Simulation summary

When HfWTi<sub>2</sub>O<sub>8</sub> (Imm2) (-2.4% uniaxial strain along [010], other dimensions held) is calculated with r2SCAN meta-GGA, the largest single-site spin moment (m<sub>max</sub>) is 1.153 μ_B, the total energy per atom referenced to zero strain is 10.01 meV atom⁻¹ and the applied uniaxial stress (σ > 0 for tension) is -11.79 GPa.
We ran HSE06@PBE on MgSiSe<sub>3</sub> (Cm) (at 1.5 GPa) and found that its calculated min. direct gap is 1.716 eV.
When ordered Hf<sub>0.8</sub>Ti<sub>0.2</sub>C (Immm) (-1.6% biaxial strain in the (100) plane) is calculated with DFT (PBEsol), the calculated electronic band gap is 0.00 eV.
When KS (P6<sub>3</sub>/mmc) is calculated with DFT (PBEsol), the softest optical mode frequency at q = 0 (negative if unstable) is 57.18 cm^-1, the relative permittivity ε<sub>r</sub> (electronic contribution, averaged over directions) is 3.461 and the isotropically averaged refractive index n(λ → ∞) is 1.861.
When NaAuHg (P-6m2) is calculated with SevenNet-0 (machine-learned potential), the elastic constant C<sub>44</sub> is 9.04 GPa, the VRH Poisson's ratio is 0.315, the polycrystalline longitudinal sound velocity is 2.083 km s⁻¹, the v<sub>t</sub> (polycrystal) is 1.083 km s⁻¹ and the Debye temperature (elastic) is 126.5 K.
We ran PBE+D3 on rock-salt NaCl (+3% uniaxial strain along [111], other dimensions held) and found that its softest optical mode frequency at q = 0 (negative if unstable) is 136.4 cm^-1, its relative permittivity ε<sub>r</sub> (electronic contribution, averaged over directions) is 2.477, its isotropically averaged refractive index n(λ → ∞) is 1.574 and its extraordinary minus ordinary refractive index is 0.000. In the lab, unstrained NaCl (NaCl structure, Fm-3m) shows an electronic permittivity of 2.25 (square of refractive index). In the lab, unstrained NaCl (rocksalt, Fm-3m) shows a refractive index of 1.544 (white light).
We ran DFT (PBEsol) on Bi<sub>2</sub>Sb<sub>2</sub>Se<sub>3</sub>Te<sub>3</sub> (C2/m) and found that its minimum first-shell distance around Se is 2.744 Å and its d<sub>max</sub> from Se to its first coordination shell is 3.147 Å.
We ran AM05 on Ba<sub>2</sub>FeNbO<sub>6</sub> (P4/mmm) and found that its magnetic moment is 0.39 μB/atom.
We ran PET-OMAD-S (machine-learned potential) on W3MoO12 (I4mm) (-0.8% uniaxial strain along [110]) and found that its total energy per atom referenced to zero strain is 0.585 meV atom⁻¹ and its applied uniaxial stress (σ > 0 for tension) is -1.600 GPa.
We ran rev-vdW-DF2 on ordered W<sub>0.5</sub>Mo<sub>0.5</sub>Se<sub>2</sub> (P-3m1) (at 3 GPa) and found that its dilatation ΔV/V is -5.390 %.
When S (P3<sub>1</sub>21) is calculated with rSCAN (remark: doubtful: it relaxed to a cell whose proportions differ from the given one's by over 8%), the softest optical mode frequency at q = 0 (negative if unstable) is 98.71 cm^-1.
We ran PET-OMAD-S (machine-learned potential) on Cd2SSe (P3m1) and found that its softest optical mode frequency at q = 0 (negative if unstable) is 36.44 cm^-1.
We ran DFT (PBE) on KHgBr<sub>3</sub> (R-3c) and found that its E<sub>f</sub> is -1.06 eV atom⁻¹. Measurements on KHgBr3 (phase not stated) find a formation enthalpy of -550.2 kJ/mol.
We ran SevenNet-0 (machine-learned potential) on Li<sub>2</sub>NbBiO<sub>6</sub> (R-3) (+3% biaxial strain in the (0001) plane) and found that its total energy per atom referenced to zero strain is 11.30 meV atom⁻¹ and its average in-plane stress (σ<sub>xx</sub> + σ<sub>yy</sub>)/2 (tensile > 0) is 4.991 GPa.
When In2NP (P3m1) is calculated with HSE06 hybrid DFT, the calculated electronic band gap is 0.00 eV.
When Sn<sub>3</sub>GeSi<sub>3</sub> (Cm) (+2.25% shear strain between [001] and [010]) is calculated with DFT (PBEsol), the D(E) averaged from about 0.4 eV below to about 0.4 eV above E<sub>F</sub> is 0.088 states/eV per atom, the total energy per atom referenced to zero strain is 1.760 meV atom⁻¹ and the shear stress τ is 0.965 GPa.
When Ti<sub>3</sub>C<sub>2</sub>Si (P6<sub>3</sub>/mmc) is calculated with DFT (PBEsol), the E<sub>f</sub> is -0.92 eV atom⁻¹.
When Ga<sub>2</sub>Si<sub>2</sub>O<sub>7</sub> (Fd-3m) (at 6 GPa) is calculated with r2SCAN meta-GGA, the electron effective mass is 0.32 m_e.
When Mn<sub>2</sub>MgF<sub>6</sub> (P-3m1) is calculated with DFT (PBE) (remark: not the ground state), the largest single-site spin moment (m<sub>max</sub>) is 4.325 μ_B.
When NiSi2 (Fm-3m) is calculated with DFT (PBEsol), the softest optical mode frequency at q = 0 (negative if unstable) is 310.5 cm^-1.
When ordered Ge<sub>0.3</sub>Si<sub>0.7</sub> (R3m) is calculated with HSE06 hybrid DFT, the calculated electronic band gap is 1.09 eV. In experiments on Ge0.3Si0.7 (alloy, amorphous), the optical gap is 1.5 eV (film, hydrogenated (a-Si1-xGex:H)).
When Y<sub>5</sub>Co<sub>15</sub>C<sub>4</sub> (P4/mmm) is calculated with DFT (PBE), the cell length a is 3.903 Å and the c-axis length is 19.35 Å.
We ran DFT (PBE) on PtCuSn2 (Pnnm) (-3% biaxial strain in the (001) plane) and found that its D(E) averaged from about 0.2 eV below to about 0.2 eV above E<sub>F</sub> is 0.412 states/eV per atom and its total energy per atom referenced to zero strain is 20.08 meV atom⁻¹.
When Zn<sub>3</sub>S<sub>2</sub>Se (P3m1) (-4.5% biaxial strain in the (0001) plane) is calculated with DFT (PBEsol), the cell length a is 3.675 Å, the c-axis length is 19.48 Å, the volumetric mass density is 4.944 g/cm3, the average nearest-neighbor distance ⟨d<sub>NN</sub>⟩ is 2.299 Å, the minimum first-shell distance around S is 2.285 Å and the d<sub>max</sub> from S to its first coordination shell is 2.302 Å.